We ran r2SCAN on tetragonal Ru4CoAl5 (P4/mmm) and found that its cell parameter a is 2.958 Å, its c-axis lattice parameter is 14.77 Å, its D_calc is 7.689 g/cm^3, its average nearest-neighbor distance ⟨d_NN⟩ is 2.554 Å and its minimum interatomic distance is 2.519 Å.
We ran rMS-RPBEl on the (100) surface of tetragonal lead iron tantalate (I4/m) (film 8.4 angstroms in thickness) (remark: not the ground state) and found that its electron affinity χ is 4.58 eV.
When monoclinic Sc5Pd4Si6 (C2/m) is calculated with r2SCAN, the cell parameter a is 13.79 Å, the b is 9.465 Å and the c-axis lattice parameter is 3.984 Å.
When Ti_As in trigonal BaZrAs2O8 (P-3) (on 1 of 6 sublattice sites) is calculated with r2SCAN+D3(BJ), the net magnetic moment of the simulation cell (spin only) is 1 Bohr magnetons and the maximum local spin moment is 0.486 Bohr magnetons.
When S substituting for N (site 1 of 4) in InAl2N2As (Cm) (1 in 12) is calculated with r2SCAN+SOC (remark: doubtful: it includes the strain energy of another functional's geometry), the energy of substitution is -0.17 eV.
When the (001) surface of orthorhombic Mg2LaY2 (Cmcm) (film 5.5 angstroms in thickness) is calculated with HSE06 (remark: doubtful: it includes the strain energy of another functional's geometry), the γ_surf is 0.87 J m-2.
When the (11-20) surface of hexagonal ordered Ba0.5Ca0.5As (P-6m2) (film 11.8 angstroms in thickness) is calculated with r2SCAN, the γ_surf is 0.82 J m-2.
When V_N[0] (site 2 of 3) in tetragonal HfTi5C3N3 (P4mm) (48-atom simulation cell, with respect to the elemental phases) is calculated with PBEsol, the formation energy is 2.85 eV.